Q: What does HSE06 give for the (v_{O}–Y_{Ge}) defect complex in α-quartz GeO2 [P3121, trigonal] (charge 0, spin 1/2, about C1 symmetry, nucleus: O with 2 Ge at 1.79 to 1.82 Å and 1 Y at 2.62 Å, part of the defect, 1.82 Å from the atom with the most spin) (remark: this charge is never the stable one)?
A: The ¹⁷O isotropic hyperfine coupling constant is -57.2 MHz, the ¹⁷O anisotropic hfi parameter (A∥ − a)/2 is -21.1 MHz, the oxygen-17 quadrupole coupling constant (QCC) is 6.89 MHz, the electric field gradient asymmetry parameter is 0.61, the spin density integrated over the atom's Voronoi cell is 0.125 electrons and the spin-up minus spin-down s occupation in the atom's PAW sphere is 0.007 electrons.

Q: What does PBEsol on HSE06 geometries give for C on O's site next to N on O's site in monoclinic ZrO2 [P21/c] (charge 0, spin 1/2, on the O site with 4 Zr at a mean 2.21 Å and the O site with 3 Zr at a mean 2.09 Å, about C1 symmetry, nucleus: O with 4 Zr at 2.12 to 2.28 Å, 3.4 Å from the atom with the most spin) (remark: this charge is never the stable one)?
A: The ¹⁷O isotropic hyperfine coupling constant is -7.01 MHz, the ¹⁷O anisotropic hfi parameter (A∥ − a)/2 is -2.34 MHz, the oxygen-17 quadrupole coupling constant (QCC) is -0.96 MHz and the spin density integrated over the atom's Voronoi cell is 0.019 electrons.

Q: What does HSE06 give for Ge on Y's site next to Hf on Y's site in cubic Y2O3 [Ia-3] (charge -1, spin 1/2, on the Y site with 6 O at a mean 2.28 Å and the Y site with 6 O at a mean 2.28 Å, about C1 symmetry, nucleus: O with 3 Y at 2.14 to 2.21 Å, 3.39 Å from the atom with the most spin)?
A: The ¹⁷O isotropic hyperfine coupling constant is -11.9 MHz, the ¹⁷O anisotropic hfi parameter (A∥ − a)/2 is -2.02 MHz, the spin density integrated over the atom's Voronoi cell is 0.026 electrons, the spin-up minus spin-down s occupation in the atom's PAW sphere is 0.001 electrons and the integrated p spin density inside the atomic PAW sphere is 0.009 electrons.

Task: estimate the HSE06 result for the (Sn_{Ga}–Li_{Ga}) defect complex in β-Ga2O3 (charge +1, spin 1, on the Ga site with 4 O at a mean 1.84 Å and the Ga site with 6 O at a mean 2.00 Å, about Cs symmetry, nucleus: O with 3 Ga at 1.85 to 1.96 Å, 2.51 Å from the atom with the most spin, mean of 2 alike).
Answer: ¹⁷O isotropic hyperfine coupling constant -15.2 MHz, ¹⁷O anisotropic hfi parameter (A∥ − a)/2 -10.2 MHz, oxygen-17 quadrupole coupling constant (QCC) 3.78 MHz, electric field gradient asymmetry parameter 0.05, spin density integrated over the atom's Voronoi cell 0.114 electrons and spin-up minus spin-down s occupation in the atom's PAW sphere 0.004 electrons

Task: estimate the PBEsol on HSE06 geometries result for a Ru_{Ti} center in antiferrodistortive SrTiO3 (charge 0, spin 1, about C1 symmetry, nucleus: O with 1 Ti at 1.94 Å, 1 Ru at 1.99 Å and 4 Sr at 2.72 to 2.78 Å, 1.99 Å from the atom with the most spin) (remark: some of the distortion may be the host's own).
Answer: ¹⁷O isotropic hyperfine coupling constant -0.34 MHz, ¹⁷O anisotropic hfi parameter (A∥ − a)/2 -4.30 MHz, oxygen-17 quadrupole coupling constant (QCC) -3.76 MHz and spin density integrated over the atom's Voronoi cell 0.059 electrons

Task: estimate the HSE06 result for the (H_{i}–Ba_{Hf}) defect complex in monoclinic HfO2 [P21/c, monoclinic] (charge 0, spin 1/2, about C1 symmetry, nucleus: O with 1 O at 2.04 Å and 4 Hf at 2.12 to 2.77 Å, with the most spin) (remark: this charge is never the stable one).
Answer: ¹⁷O isotropic hyperfine coupling constant -84.5 MHz, ¹⁷O anisotropic hfi parameter (A∥ − a)/2 -87.4 MHz, oxygen-17 quadrupole coupling constant (QCC) -7.60 MHz, electric field gradient asymmetry parameter 0.11, spin density integrated over the atom's Voronoi cell 0.530 electrons and spin-up minus spin-down s occupation in the atom's PAW sphere 0.014 electrons

Q: What does PBEsol on HSE06 geometries give for the (N_{O}–Li_{Mg}) defect complex in MgO (charge +1, spin 1/2, about C1 symmetry, nucleus: O with 6 Mg at 2.09 to 2.16 Å, 2.77 Å from the atom with the most spin) (remark: this charge is never the stable one)?
A: The ¹⁷O isotropic hyperfine coupling constant is -1.14 MHz, the ¹⁷O anisotropic hfi parameter (A∥ − a)/2 is -4.35 MHz and the spin density integrated over the atom's Voronoi cell is 0.026 electrons.

Q: What does HSE06 give for the (Ti_{Hf}–F_{O}) defect complex in ordered Hf0.5Zr0.5O2 [Pc, monoclinic] (polar orthorhombic phase, Hf and Zr in alternate (001) planes, charge -1, spin 1, on the O site with 2 Hf and 1 Zr at a mean 2.11 Å, about C1 symmetry, nucleus: O with 2 Zr at 2.11 to 2.18 Å, 1 Ti at 2.16 Å and 1 Hf at 2.17 Å, 2.16 Å from the atom with the most spin)?
A: The ¹⁷O isotropic hyperfine coupling constant is 2.45 MHz, the ¹⁷O anisotropic hfi parameter (A∥ − a)/2 is 0.57 MHz, the oxygen-17 quadrupole coupling constant (QCC) is -1.24 MHz, the electric field gradient asymmetry parameter is 0.57, the spin density integrated over the atom's Voronoi cell is 0.032 electrons and the spin-up minus spin-down s occupation in the atom's PAW sphere is -0.001 electrons.

Q: What does HSE06 give for the (Zn_{Al}–O_{N}) defect complex in AlN (charge +1, spin 1/2, about Cs symmetry, nucleus: O with 3 Al at 1.88 to 1.91 Å and 1 Zn at 2.15 Å, part of the defect, 3.34 Å from the atom with the most spin)?
A: The ¹⁷O isotropic hyperfine coupling constant is 2.89 MHz, the ¹⁷O anisotropic hfi parameter (A∥ − a)/2 is -0.69 MHz, the oxygen-17 quadrupole coupling constant (QCC) is 0.80 MHz, the electric field gradient asymmetry parameter is 0.04, the spin density integrated over the atom's Voronoi cell is 0.000 electrons and the integrated p spin density inside the atomic PAW sphere is 0.001 electrons.

Task: estimate the DD-PBE0 on HSE06 geometries result for Y on Al's site next to interstitial O in alpha-Al2O3 [R-3c] (charge +2, spin 1, about C1 symmetry, nucleus: O with 1 O at 1.38 Å and 3 Al at 1.88 to 2.04 Å, 5.26 Å from the atom with the most spin).
Answer: ¹⁷O isotropic hyperfine coupling constant -2.39 MHz, ¹⁷O anisotropic hfi parameter (A∥ − a)/2 -4.81 MHz, oxygen-17 quadrupole coupling constant (QCC) -16.7 MHz and spin density integrated over the atom's Voronoi cell 0.036 electrons

Task: estimate the DD-PBE0 on HSE06 geometries result for Zn on La's site in hexagonal La2O3 [P-3m1] (charge -2, spin 1/2, about Cs symmetry, nucleus: O with 4 La at 2.35 to 2.41 Å, 3.75 Å from the atom with the most spin) (remark: this charge is never the stable one).
Answer: ¹⁷O isotropic hyperfine coupling constant -6.97 MHz, ¹⁷O anisotropic hfi parameter (A∥ − a)/2 -3.45 MHz, oxygen-17 quadrupole coupling constant (QCC) -0.22 MHz and spin density integrated over the atom's Voronoi cell 0.052 electrons

Q: What does HSE06 give for Ga on Si's site next to interstitial K in alpha-quartz SiO2 [P3221] (charge +1, spin 1/2, about C1 symmetry, nucleus: O with 2 Si at 1.60 to 1.63 Å, 2.52 Å from the atom with the most spin) (remark: HSE06, which gave the structure, may spread the hole too far)?
A: The ¹⁷O isotropic hyperfine coupling constant is -15.5 MHz, the ¹⁷O anisotropic hfi parameter (A∥ − a)/2 is -12.1 MHz, the oxygen-17 quadrupole coupling constant (QCC) is -4.92 MHz, the electric field gradient asymmetry parameter is 0.18, the spin density integrated over the atom's Voronoi cell is 0.066 electrons and the spin-up minus spin-down s occupation in the atom's PAW sphere is 0.002 electrons.

Task: estimate the r2SCAN on HSE06 geometries result for Ti on Hf's site in HfSiO4 [I41/amd] (charge +1, spin 1/2, about C1 symmetry, nucleus: O with 1 Si at 1.65 Å, 1 Ti at 2.08 Å and 1 Hf at 2.32 Å, 2.63 Å from the atom with the most spin) (remark: in a test radical the isotropic part was over 25% off the all-electron value).
Answer: ¹⁷O isotropic hyperfine coupling constant -8.83 MHz and ¹⁷O anisotropic hfi parameter (A∥ − a)/2 -4.76 MHz

Q: What does PBEsol on HSE06 geometries give for the (In_{Zn}–Ag_{Zn}) defect complex in ZnO (charge +1, spin 1/2, about C1 symmetry, nucleus: O with 3 Zn at 1.94 to 1.99 Å and 1 Ag at 2.06 Å, 2.06 Å from the atom with the most spin)?
A: The ¹⁷O isotropic hyperfine coupling constant is -9.73 MHz, the ¹⁷O anisotropic hfi parameter (A∥ − a)/2 is -21.4 MHz, the oxygen-17 quadrupole coupling constant (QCC) is -1.66 MHz and the spin density integrated over the atom's Voronoi cell is 0.134 electrons.

Task: estimate the PBEsol on HSE06 geometries result for an Ir_{Ti} center in rutile TiO2 (charge 0, spin 1/2, about C2h symmetry, nucleus: O with 3 Ti at 1.95 to 1.98 Å, 4.08 Å from the atom with the most spin, mean of 4 alike).
Answer: ¹⁷O isotropic hyperfine coupling constant -0.34 MHz, ¹⁷O anisotropic hfi parameter (A∥ − a)/2 -0.58 MHz, oxygen-17 quadrupole coupling constant (QCC) 1.01 MHz and spin density integrated over the atom's Voronoi cell 0.003 electrons

Q: What does PBEsol on HSE06 geometries give for Ga on In's site next to Mg on In's site in bixbyite In2O3 [Ia-3] (charge 0, spin 1/2, on the In site with 6 O at a mean 2.18 Å and the In site with 6 O at a mean 2.19 Å, about C1 symmetry, nucleus: O with 1 Ga at 2.15 Å, 1 Mg at 2.15 Å and 1 In at 2.33 Å, with the most spin) (remark: a lower, rearranged state exists)?
A: The ¹⁷O isotropic hyperfine coupling constant is -27.4 MHz, the ¹⁷O anisotropic hfi parameter (A∥ − a)/2 is -81.4 MHz, the oxygen-17 quadrupole coupling constant (QCC) is -8.52 MHz and the spin density integrated over the atom's Voronoi cell is 0.555 electrons.